Computed values

Task: estimate the r2SCAN result for an O atom (bonded to 2 In and 2 Ga; 2.42 Å from the defect) at an O vacancy holding one H (charge -1; as H on metal; the missing O was bonded to 1 In and 2 Ga; nearest metals Ga at 1.5 Å, In at 1.6 Å, Ga at 2.3 Å, Ga at 3.3 Å and In at 3.4 Å) in In-Ga-O in the amorphous phase (In:Ga at. ratio 1:2) (remark: such values missed their lab check; a learned potential made the glass; metals trap two of the electrons, and in HSE06 such forms are almost never as stable as charge +1).
Answer: quadrupole coupling C_Q of ¹⁷O 2.39 MHz and field-gradient asymmetry η 0.84

Q: What does r2SCAN give for an O atom (bonded to 3 In; 2.68 Å from the defect) at interstitial H (charge -1; as a hydroxyl; nearest metals In at 2.5 Å, In at 2.6 Å, In at 2.6 Å, In at 2.8 Å and In at 2.9 Å) in In-Zn-O in the amorphous phase (In:Zn at. ratio 5:1) (remark: not checked against measurements; a learned potential made the glass; it may ionize in a larger cell; metals trap two of the electrons, and in HSE06 such forms are almost never as stable as charge +1; without the cell's charged background, about 0.2 eV higher per unit of positive charge; with the core hole its sign may differ)?
A: The initial-state O 1s binding-energy shift (relative to its element's mean in the defect-free film) is -0.42 eV and the initial-state O 1s binding-energy shift (relative to the same atom without the defect) is 0.09 eV.

Task: estimate the PBEsol on HSE06 geometries result for the La–Sc complex (La_Hf–Sc_Hf) in baddeleyite-type HfO2 (charge -1, spin 1/2, about C1 symmetry, nucleus: Sc with 7 O at 2.03 to 2.63 Å, part of the defect, 2.04 Å from the atom with the most spin) (remark: this charge is never the stable one).
Answer: net spin on the atom (in its Voronoi cell) -0.008 electrons

Q: What does LAK on r2SCAN geometries give for β-Ga2O3 (C2/m) with Re on 4.17% of the Ga sites (1.6×10²¹ cm⁻³) (periodic array of neutral dopants, site beside 6 O, at the undoped r2SCAN lattice, site symmetry m, no spin-orbit coupling) (remark: not checked against measurements; dopant states pin the Fermi level, so the carrier count is an estimate)?
A: The magnetic moment per dopant is 2.19 μB, the magnetic moment on Re is 1.85 μB and the magnetic moment on Re's neighbors is 0.15 μB.

Task: estimate the ωB97M-V/C-PCM//B3LYP-D4 result for aqueous-phase Si–Cl bond breaking induced by the OH⁻ ion in Si(SiH3)3–Cl (model cluster for halogen-etched silicon) (etchant at 1 mol/L, no additional explicit waters, direct adduct-free path) (remark: this method missed its lab check; rough, as its top isn't a saddle; with so few waters the barrier may be far off).
Answer: Gibbs energy barrier at 25 °C (largest rise from the reactants or any minimum reached first) 21.5 kJ/mol and log10 of the Eyring rate per bond in s⁻¹ (25 °C, 1 mol/L of etchant) 9.0

Task: estimate the optB86b-vdW on r2SCAN geometries result for Cd diffusing by the vacancy mechanism in ZrC (Fm-3m, #225) (on the C sublattice, in a pair with one C vacancy) (remark: the same calculation in r2SCAN missed its lab check).
Answer: activation energy of diffusion at a fixed vacancy concentration 3.24 eV

Q: What does r2SCAN+rVV10 give for the etch step Cl(g) → Cl (on its neighbour Si), with the surface's Si-Si parted (the first reaction of Cl• near the C-Si back bond of (*Si)2CCl2; once the site has reacted with 1 Cl2; C in place of the reacting Si atom) on Si(100)-(2×1), with one Cl on each dimer atom (1.18 nm² cell) (remark: this method missed its lab check on barriers; a lower path may exist; a structure isn't fully relaxed; another bond may react more easily; includes the strain of a crowded layer; its electronic state is in doubt; semilocal DFT tends to lower or remove radicals' barriers; the etchant has already bound at the start; the path was followed in a higher electronic state; the saddle may be that of another motion)?
A: The activation barrier (from an intermediate) is 0.18 eV and the overall barrier (largest rise from any state to a later one) is 0.18 eV.

Q: What does r2SCAN+rVV10 give for the band of the antisymmetric N-C stretch of CH3 bonded to N (mixed with the rock of CH3 bonded to N; the higher in wavenumber of 2 such; 2 modes per cell) at the reacting site after the step O-Mo(NMe2)3* → O-MoH(NMe2)2* + MeN=CH2 (earlier: Mo(NMe2)4 binds at O-H and loses NMe2 as HNMe2) on α-cristobalite SiO2(101) with 4.9 single silanols per nm² (1.6 nm² cell) (remark: such values missed their lab check in r2SCAN+rVV10; the product may have lower forms)?
A: The harmonic wavenumber of the band's lowest mode is 1168 cm-1 and the harmonic wavenumber of the band's highest mode is 1181 cm-1.